Simulation summary

r2SCAN gives the zinc beryllium chloride ZnBeCl4 [I-4] an e_33,max of 0.11 C/m2, a piezoelectric charge coefficient d_33 along the direction of its maximum of 4.8 pC/N, a largest g_33 over all crystal orientations of 113.3 mV m/N, a max. piezoelectric shear coefficient d_shear of 17.3 pC/N, a hydrostatic piezoelectric strain constant of 0.0 pC/N and a maximum thickness-extensional electromechanical coupling k_t² of 0.8 %.
r2SCAN gives KI2O5F [Pc] an e_33,max of 1.74 C/m2, a piezoelectric charge coefficient d_33 along the direction of its maximum of 60.4 pC/N, a largest g_33 over all crystal orientations of 417.7 mV m/N, a max. piezoelectric shear coefficient d_shear of 82.3 pC/N, a hydrostatic piezoelectric strain constant of 31.1 pC/N and a maximum thickness-extensional electromechanical coupling k_t² of 34.5 %.